Calculations on an ordered monolayer of the thiol C6HF5S (R-SH → RS* + H*, R = pentafluorophenyl, H* on a surface anion) on bare rutile SnO2(110) (2.33 molecules per nm², 1 per cell) with rev-vdW-DF2 (remark: this kind of calculation missed its lab check; sensitive to the slab's thickness; such changes were mostly too negative) yield a ΔWF upon coating (vacuum-level offset, band bending not included) of -0.39 eV. Calculations on the removal of one surface atom as RhI4(g) on rhodium (100) surface, bare before adsorption, with 13.9 × 10¹⁴ I atoms/cm² adsorbed (simulation cell with a 1.15 nm² cross-section parallel to the surface) with rev-vdW-DF2//r2SCAN+rVV10 (remark: not checked against measurements; a rebuilt layer, which a real surface needn't reach; an upper bound; r2SCAN+rVV10's magnetism here may be an artefact) yield an energy cost of removal at the easiest site found, with any ligands abstracted from the surface of 1.93 eV. With PBEsol on r2SCAN geometries, we obtain for an added nickel atom in amorphous SiOₓ at x = 1.75 (charge state -1, E_F at midgap, averaged over the lowest-energy site of each cell) (remark: not checked against measurements; the glass is a bond-switching model) a solution energy with respect to elemental bulk Ni of 3.40 eV and a solution energy relative to an isolated Ni atom of -2.06 eV. With PBEsol on HSE06 geometries, we obtain for an O vacancy with added 2 H (charge +2; 5.9 Å into the amorphous InGa3Zn2O8 from the interface; nearest its centre are H at 1.0 Å, O at 1.7 Å and H at 1.8 Å) in a stack of amorphous HfO2/amorphous InGa3Zn2O8 heterostructure (remark: atoms' shifts narrowly missed their lab check; one small model of the interface; includes a wider rearrangement of the stack; atoms move off their sites; the passivant doesn't stay bonded at the defect) a defect-induced O 1s BE shift without final-state effects (one atom 2.9 Å from the defect center, lower signed value of the 2 site types there) of 0.49 eV, a defect-induced ΔE_B(O 1s) (initial state, one atom 2.9 Å from the defect center, higher of 2 distinct values there) of 0.59 eV, a defect-induced initial-state ΔE_B(In 3d) for one atom at a distance of 3.0 Å from the defect center of 0.31 eV, a defect-induced initial-state ΔE_B(Ga 2p) for one atom at a distance of 3.1 Å from the defect center of 0.50 eV, a defect-induced initial-state ΔE_B(Zn 2p) for one atom at a distance of 3.4 Å from the defect center of 0.20 eV and a defect-induced initial-state ΔE_B(O 1s) for one atom at a distance of 3.6 Å from the defect center of -0.56 eV.